First-principles data

formula, symmetry, system, functional, remark, result
zirconium(IV) silicate, #141, interstitial W (W_i), DFT-HSE06, -, "closest tungsten–oxygen distance, charge state -1 2.13 Å; closest tungsten–oxygen distance, charge state -2 2.14 Å; closest tungsten–oxygen distance, charge state -4 2.15 Å"
rutile (titanium(IV) oxide), -, interstitial W (W_i), DFT-r2SCAN, this charge state isn't settled, "closest tungsten–oxygen distance, charge state +1 2.04 Å; closest tungsten–oxygen distance, charge state 0 2.04 Å"
α-quartz GeO2, P3121, W on Ge's site, DD-RSH-CAM, -, "closest tungsten–oxygen distance, charge state +2 1.75 Å; off-center distance of the W dopant, charge state +2 0.02 Å; closest tungsten–oxygen distance, charge state +1 1.81 Å; off-center distance of the W dopant, charge state +1 0.01 Å; closest tungsten–oxygen distance, charge state 0 1.89 Å; off-center distance of the W dopant, charge state 0 0.05 Å"
tetragonal BaTiO3, P4mm, interstitial W, DFT-r2SCAN, the perfect host is probably unstable at 0 K; the guest may have taken a host atom's site; this charge state isn't settled, "closest tungsten–oxygen distance, charge state +6 1.81 Å; closest tungsten–oxygen distance, charge state +4 1.87 Å; closest tungsten–oxygen distance, charge state +3 1.88 Å"
ferroelectric lithium metatantalate, -, interstitial W (W_i), DD-RSH-CAM, the guest may have taken a host atom's site, "closest tungsten–oxygen distance, charge state +6 1.82 Å; closest tungsten–oxygen distance, charge state +5 1.83 Å; closest tungsten–oxygen distance, charge state +4 1.96 Å; closest tungsten–oxygen distance, charge state +3 2.09 Å; closest tungsten–oxygen distance, charge state +2 2.11 Å"
macedonite (lead(II) titanate), -, W at the Pb position (WPb), DFT-r2SCAN, -, "closest tungsten–oxygen distance, charge state +4 1.95 Å; off-center distance of the W dopant, charge state +4 0.44 Å; closest tungsten–oxygen distance, charge state +3 2.07 Å; off-center distance of the W dopant, charge state +3 0.25 Å; closest tungsten–oxygen distance, charge state +2 1.98 Å; off-center distance of the W dopant, charge state +2 0.57 Å"
polar orthorhombic hafnium(IV) oxide, #29, W at the Hf position (WHf), DFT-HSE06, -, "closest tungsten–oxygen distance, charge state -1 2.07 Å; off-center distance of the W dopant, charge state -1 0.31 Å; closest tungsten–oxygen distance, charge state -3 2.03 Å; off-center distance of the W dopant, charge state -3 0.71 Å; closest tungsten–oxygen distance, charge state -4 2.02 Å; off-center distance of the W dopant, charge state -4 0.76 Å"
tetragonal zirconium(IV) oxide, -, W at the Zr position (WZr), DFT-r2SCAN, -, "closest tungsten–oxygen distance, charge state -4 1.93 Å; off-center distance of the W dopant, charge state -4 0.66 Å"
trigonal lithium metaniobate, -, W at the Li position (WLi), DD-RSH-CAM, -, "closest tungsten–oxygen distance, charge state +2 2.09 Å; off-center distance of the W dopant, charge state +2 0.18 Å; closest tungsten–oxygen distance, charge state +1 2.05 Å; off-center distance of the W dopant, charge state +1 0.33 Å; closest tungsten–oxygen distance, charge state 0 2.06 Å; off-center distance of the W dopant, charge state 0 0.38 Å"
HfZrO4, P21, "W on Hf's site, an ordered alloy", DFT-r2SCAN, -, "closest tungsten–oxygen distance, charge state -3 2.04 Å; off-center distance of the W dopant, charge state -3 0.69 Å; closest tungsten–oxygen distance, charge state -4 2.01 Å; off-center distance of the W dopant, charge state -4 0.75 Å"
sinoite (disilicon dinitride oxide), -, W at the Si position (WSi), DD-RSH-CAM, -, "closest tungsten–oxygen distance, charge state +2 1.78 Å; off-center distance of the W dopant, charge state +2 0.06 Å; closest tungsten–oxygen distance, charge state +1 1.81 Å; off-center distance of the W dopant, charge state +1 0.13 Å; closest tungsten–oxygen distance, charge state 0 1.84 Å; off-center distance of the W dopant, charge state 0 0.23 Å"
lead zirconate titanate 50/50, #160, interstitial W (W_i), DD-RSH-CAM, this charge state isn't settled, "closest tungsten–oxygen distance, charge state +6 1.84 Å; closest tungsten–oxygen distance, charge state +4 1.84 Å; closest tungsten–oxygen distance, charge state +3 1.97 Å; closest tungsten–oxygen distance, charge state +2 2.02 Å; closest tungsten–oxygen distance, charge state +1 2.07 Å; closest tungsten–oxygen distance, charge state -2 2.12 Å"
α-tin(II) oxide, -, W at the Sn position (WSn), r2SCAN+rVV10, -, "closest tungsten–oxygen distance, charge state +2 1.90 Å; off-center distance of the W dopant, charge state +2 0.47 Å"